WICl in P1, no spin by r2SCAN+rVV10 → ΔEf -0.56 eV/atom
WAlGe in I4mm by PBE → ΔEf -0.03 eV/atom